First-principles data

Compound & Space group & measured & Functional & Result \\
\hline
CaCo₂P₂O₈ & C2/c, No. 15 & - & r2SCAN+U & shortest P–O distance 1.52 Å; shortest Co–O distance 1.96 Å; shortest Ca–O distance 2.29 Å \\
BaMn₂P₄O₁₄ & P-1, No. 2 & - & r2SCAN+U & hole effective mass along a direction 10° from [1−10] 6.6 m_0; hole effective mass along a direction 9° from [11−1] 8.1 m_0; hole effective mass along a direction 5° from [111] 12 m_0 \\
dizinc titanate & C2, No. 5 & Zn2TiO4 (Fd-3m): formation enthalpy -393.1 kcal/mol (298 K) & r2SCAN & formation energy -2.35 eV/atom \\
zirconium chloride & Pca2₁, No. 29 & ZrCl4 (P2/c): formation enthalpy -980.52 kJ/mol (polycrystal, 298.15 K, chlorination calorimetry) & r2SCAN+rVV10 & formation energy -2.16 eV/atom \\
CaMg2Rh & Pnma & - & r2SCAN & principal component of the electric field gradient at the calcium site 3.11 ×10²¹ V/m²; η_Q(Ca) 0.91; magnitude of e²qQ/h at the Ca site 3.07 MHz; highest Ca NQR frequency 0.600 MHz; principal component of the electric field gradient at the magnesium site 2.02 ×10²¹ V/m²; η_Q(Mg) 0.76 \\
BaPb3O4 & P-62c & - & r2SCAN & energy above the convex hull 0.0 meV/atom; E_coh 4.41 eV/atom; density 8.13 g/cc; ΔE_f with SOC -1.606 eV/atom \\
Ga₄Ag₅Mg₂ & Immm, No. 71 & - & r2SCAN & shortest Ag–Ga distance 2.59 Å; shortest Mg–Ga distance 2.87 Å \\
Zn₃Cr₄Y₂C₃ & C2/c, No. 15 & - & r2SCAN & ⟨q_Bader⟩(Y) 1.69 e; ⟨q_Bader⟩(Cr) 0.91 e; ⟨q_Bader⟩(Zn) -0.65 e; ⟨q_Bader⟩(C) -1.70 e \\
YIr2GeSi & P4/nmm & - & r2SCAN & perceptual lightness L* 76; a* coordinate in CIELAB color space 3; b* 5; chroma (C*_ab) 6 \\
Al₉Ni₂ & P2₁/c, No. 14 & - & r2SCAN & compression modulus 112 GPa \\
K2CoBr6 & R-3m & - & r2SCAN+U+rVV10 & μ_0M 0.047 T; spin polarization at the Fermi level 60 % \\
Al₅InSr₅ & P-6m2, No. 187 & - & r2SCAN & interband imaginary permittivity ε″ at 3 eV 10; interband imaginary permittivity ε″ at 5 eV 4.4 \\
Li₂FeVP₄O₁₄ & P1, No. 1 & - & r2SCAN+U & calculated band gap E_g 1.39 eV \\
MnP3O9 & Pccn & - & r2SCAN+U & electron effective mass along the b axis 0.77 m_0; m_e*[100] 2.2 m_0 \\
Ag2GeSeS2 & Cmc21 & - & r2SCAN & compression modulus 55 GPa \\
Sn₃MnBr₈ & R-3m, No. 166 & - & r2SCAN+U+rVV10 shifted to the HSE06 gap & static refractive index n(0) 2.23; ε_inf 4.99; RI at 589 nm 2.36; long-wavelength birefringence 0.105; optical anisotropy Δn (589 nm) 0.120; V_d 12 \\
Ti2Ni9In & P4/mmm & - & r2SCAN & relative change in magnetic moment per unit volumetric strain, (dM/M)/(dV/V) 2.66; bulk modulus −V(∂P/∂V) 199 GPa \\
NiMg₆O₈ & Fm-3m, No. 225 & - & r2SCAN+U & occupation n_3d per Ni atom 8.0; centre of gravity of the occupied Ni 3d states with respect to the top of the valence band -3.13 eV; occupation n_2p per O atom 5.4; centre of gravity of the occupied O 2p states with respect to the top of the valence band -1.88 eV \\
GdAgO2 & P63/mmc & - & r2SCAN & shortest Ag–O distance 2.05 Å; shortest Gd–O distance 2.32 Å \\
GaNi₃La₃ & Cmcm, No. 63 & - & r2SCAN & principal component of the electric field gradient at the gallium site 4.87 ×10²¹ V/m²; η_Q(Ga) 0.70; magnitude of e²qQ/h at the Ga site 20.1 MHz; highest Ga NQR frequency 10.9 MHz \\
BaSi2B2O8 & Pnma & - & r2SCAN & principal component of the electric field gradient at the boron site -0.34 ×10²¹ V/m²; η_Q(B) 0.62; magnitude of e²qQ/h at the B site 0.336 MHz; highest B NQR frequency 0.179 MHz \\
In₄ZnY₅ & P4/mmm, No. 123 & - & r2SCAN & compression modulus 63 GPa \\
In₂Ag₂SiSe₆ & Cc, No. 9 & - & r2SCAN+rVV10 & occupation n_4p per Se atom 4.6; centre of gravity of the occupied Se 4p states with respect to the top of the valence band -2.70 eV \\
CsEuS2 & R-3m & - & r2SCAN+rVV10 & μ_0M 0.58 T; spin polarization at the Fermi level 100 % \\